Calculated properties

zincblende gallium(III) nitride, (110)-oriented surface, film thickness 6.4 Å; PBEsol; mean distance to the nearest neighbour: 1.887 Å; distance between the film's outermost nuclei: 4.845 Å; shortest distance between two atoms: 1.846 Å
nickel monosilicide (space group Pmmn), (001)-oriented surface, film thickness 9.4 Å; PBEsol; surface energy: 2.16 J/m2
Sr₂HfZrO₆ (space group I4/m); MACE-MPA-0 (machine-learned potential); lowest optical phonon at the zone centre (negative if imaginary): -84.95 cm⁻¹
BiSbI₆ (space group R3), atomically thin sheet, 1 layer thick; PBE+D3(BJ); ionization energy: 6.19 eV